Calculated properties

| Crystal | Case | Method | Remark | N–Si bond-stretching stiffness for each of the 2 Si atoms closest to N [eV/Å²] | k_stretch(N–Ge) for the nearest Ge [eV/Å²] |
|---|---|---|---|---|---|
| zinc-blende GeSi | interstitial N atom, ordered cell, defect charge +1 | GGA-PBEsol | rough, as its electronic state depends on the k-points; rough, as an atom is too loosely held to be harmonic; the force constants are rough | 15.3 | 14.3 |